According to PBE, GePb8C (#44) has a volume of 36 Å³ per atom.
At the rSCAN level, a freestanding sheet of HfSSe (remark: doubtful) shows an ionization energy of 6.2 eV.